Simulation summary

Crystal	Symmetry	Case	Theory	Remark	Result
NaYI4	P2/m	-	HSE06	-	calculated band gap 3.36 eV
GeVF5	C2/c	-	r²SCAN	-	volume per atom 14.0 Å³ per atom
G-phase Sc6Ni16Ge7	-	-	r²SCAN	the magnetic order is undecided	total magnetic moment per atom 0.03 μB per atom
Mg7NiO8	P4/mmm, tetragonal	-	r²SCAN	-	site magnetic moment (max.) 1.58 μB; magnetization 0.00 T; min(E_non-FM) − E_FM -143 meV per magnetic atom
shannonite dilead oxycarbonate(011)	-	-	r2SCAN+rVV10	-	electron affinity E_ea calculated with a semilocal XC functional 2.25 eV; semilocal IP 6.04 eV
Mg7CdAl16Ge8N32	I-42m, tetragonal	-	r2SCANh	-	formation enthalpy -1.12 eV/atom
Rh7B3	P63mc	-	r²SCAN	-	crystal elongation from the Wulff construction 1; Wulff shape flatness 1; Wulff area fraction of the main facet family 37 %; ⟨γ⟩_Wulff 2.23 J m-2; 5 nm particle formation energy -0.068 eV/atom; Wulff shape sphericity Ψ 0.98
Nb3Ru4Zn	P4/mmm	(103) surface	r²SCAN	-	surface energy 2.61 J m-2